DFT results

crystal & symmetry & system & method & energy relative to the R3 ordering with 70% unlike pairs [meV atom⁻¹] \\
\hline
NbTaLi$_{2}$O$_{6}$ & R3, No. 146 & R3 order with 60% unlike pairs & MACE-MPA-0 (machine-learned potential) & 90.70 \\
BiNbLi$_{2}$O$_{6}$ & R3, No. 146 & R3 order with 40% unlike pairs & PET-OMAD-S (machine-learned potential) & 67.30 \\